Simulation summary

Compound  Space group  Functional  Electron effective mass [m₀]
Cd<sub>2</sub>BeSeTe<sub>2</sub>  P3m1  revTPSS  0.11
Sr<sub>4</sub>SeTe<sub>2</sub>S  Cmmm  TASK  0.37